First-principles data

Cs2CuTe2 (space group C2/m, no. 12) by DFT-PBEsol -> average of the 4 shortest interatomic distances from the Cu site 2.636 Å